{"formula": "α-cristobalite SiO2(101) surface with 4.9 single silanol groups per nm²", "case": "band of the antisymmetric C-H stretch of CH2 bonded to C and Ru (2 modes per cell) at the reacting site after the step O-H* + Ru(EtCp)(dmpd) → O-Ru(dmpd)* + EtCpH (dmpd = 2,4-dimethylpentadienyl), 1.6 nm² surface cell", "xc": "GGA-PBEsol", "remark": "not checked against measurements; the product may have lower forms", "infrared intensity per cell for polarization perpendicular to the surface [km/mol]": 2.7}